DFT-r2SCAN run on Ba3YRhO6 (R-3c), at 300 K finished: lattice contribution to the thermal conductivity parallel to a = 4.7 W/m-K, LTC along the b-axis = 4.7 W/m-K, c-axis lattice thermal conductivity = 8.6 W/m-K
DFT-r2SCAN run on RhSrBa3O6 (No. 167) finished: rms thermal displacement of O atoms parallel to c at 298 K = 0.084 Å, u_rms,⊥c(O, 298 K) = 0.092 Å